LuTaPtZn in P4mm by DFT (PBEsol) -> electronic DOS in a window of about ±0.2 eV centered on the Fermi energy 0.678 states/eV per atom, Fermi velocity averaged over the Fermi surface 3.781 10⁵ m/s